First-principles data

The ligand transfer F* + B(CH3)3 → CH3* + BF(CH3)2, which hands CH3 to a top Mg atom (originally bonded to 5 F) on MgF2(110) (1.58 nm² cell) was studied in r²SCAN+rVV10 (remark: the product has a lower form), where its equilibrium length of the newly formed C-Mg bond in the optimized product structure equals 2.38 Å.